When LaRhIrP$_2$ (lanthanum rhodium iridium phosphide) (P4/nmm, #129) is calculated with r²SCAN, the ⟨V$_{Bader}$⟩(La) is 19.2 Å³, the ⟨V$_{Bader}$⟩(Rh) is 17.3 Å³, the ⟨V$_{Bader}$⟩(Ir) is 18.5 Å³ and the ⟨V$_{Bader}$⟩(P) is 15.2 Å³.
We ran r2SCAN+rVV10 on C$_{22}$H$_{17}$N (C2, #5) and found that its distance to the convex hull is 170 meV per atom, its crystal binding energy relative to isolated atoms is 5.33 eV atom⁻¹ and its ρ is 1.32 g/cm3.
When SnCrAuS₃ (Cmcm) is calculated with r²SCAN, the largest sphere-integrated spin magnetic moment is 2.78 Bohr magnetons and the stabilization energy of the best altermagnetic state over the best competing magnetic state is -3.5 meV per magnetic atom.
We ran HSE06 on Ca$_6$N$_3$HI$_2$ (P-3m1, #164) and found that its calculated smallest direct gap is 3.33 eV, its calculated energy gap including spin-orbit interaction is 2.87 eV and its calculated minimum vertical band gap in the presence of SOC is 3.31 eV.
When Na2MgThTe4 (P2/m) is calculated with HSE06, the calculated smallest direct gap is 1.71 eV, the calculated energy gap including spin-orbit interaction is 1.50 eV and the calculated minimum vertical band gap in the presence of SOC is 1.50 eV.
We ran r²SCAN on intermetallic BaAu$_3$Ga (I4mm, #107) and found that its calculated electronic band gap is 0.00 eV.
When Nd$_2$MgIrO$_6$ (neodymium magnesium iridium oxide) (P2$_1$/c, #14) is calculated with HSE06 (remark: 4f moments left out), the largest magnitude of the magnetisation integrated over one Ir-centred atomic sphere is 0.51 Bohr magnetons.
When Zr6InGa (P4/mmm) is calculated with r²SCAN (remark: metallic, and in good metals electrons carry most of the heat), the B/G ratio is 1.86, the longitudinal wave velocity is 4.96 km/s, the transverse sound velocity is 2.77 km/s, the v$_m$ is 3.09 km/s, the Debye temperature T$_D$ is 331 K and the minimum lattice thermal conductivity is 0.76 W/m·K.
When intermetallic Pt$_2$AgSn (Fm-3m, #225) is calculated with r²SCAN, the ε$_2$^inter(3 eV) is 9.7 and the ε$_2$^inter(5 eV) is 7.2.
We ran r2SCAN+rVV10 on In2SiF6 (Fmmm) and found that its In 5s electron count per atom (filled states) is 1.7, its occupied In 5s band center relative to the valence band maximum is -1.82 eV, its In 5p electron count per atom (filled states) is 0.6, its occupied In 5p band center relative to the valence band maximum is -4.08 eV, its Si 3p electron count per atom (filled states) is 0.7 and its occupied Si 3p band center relative to the valence band maximum is -7.59 eV.
We ran r2SCAN+rVV10 shifted to the HSE06 gap on Cs$_5$SiP$_3$ (Pnma, #62) and found that its n$_a$(589 nm) is 3.01, its refractive index n$_b$ at 589 nm is 2.38 and its refractive index n$_c$ at 589 nm is 2.97.
When NaTlCa2Cl6 (R3) is calculated with r2SCAN+rVV10, the distance between the nearest calcium and chlorine atoms is 2.69 Å, the distance between the nearest sodium and chlorine atoms is 2.84 Å and the distance between the nearest thallium and chlorine atoms is 3.08 Å.